Compound & Symmetry & Case & Method & Remark & Result \\
\hline
monoclinic HfO2 & P21/c & C on O's site next to Sc on Hf's site, charge +1, spin 1, on the O site with 3 Hf at a mean 2.08 Å, about C1 symmetry, nucleus: Sc with 6 O at 2.06 to 2.19 Å and 1 C at 2.31 Å, part of the defect, 2.31 Å from the atom with the most spin & HSE06 & the ground state is unsure & Voronoi atomic spin population ρ 0.099 electrons; l = 0 projected spin population in the atom's PAW sphere 0.002 electrons; local p-channel spin population (PAW-sphere projection) 0.013 electrons; N$_{d}$↑ − N$_{d}$↓ in the atom's PAW sphere 0.079 electrons \\
cubic Y$_{2}$O$_{3}$ & - & nitrogen–vacancy defect pair (N$_{O}$–v$_{Y}$), charge 0, spin 1, on the Y site with 6 O at a mean 2.28 Å, about C1 symmetry, nucleus: Y with 5 O at 2.16 to 2.29 Å and 1 N at 2.70 Å, 2.7 Å from the atom with the most spin & r2SCAN on HSE06 geometries & - & Voronoi atomic spin population ρ 0.020 electrons \\
HfZrO4 & Pc & Y on Hf's site next to a vacancy of O, polar orthorhombic phase, Hf and Zr in alternate (001) planes, charge 0, spin 1/2, on the O site with 2 Hf and 1 Zr at a mean 2.11 Å, about C1 symmetry, nucleus: Hf with 6 O at 2.02 to 2.22 Å, 3.6 Å from the atom with the most spin & PBEsol on HSE06 geometries & - & Voronoi atomic spin population ρ 0.141 electrons \\
zinc-blende GaP & - & substitutional tin impurity at the phosphorus site (Sn$_{P}$), charge +1, spin 1, about C3v symmetry, nucleus: P with 4 Ga at 2.34 to 2.36 Å, 3.9 Å from the atom with the most spin, mean of 3 alike & HSE06 & the ground state is unsure & Voronoi atomic spin population ρ 0.017 electrons; local p-channel spin population (PAW-sphere projection) 0.011 electrons \\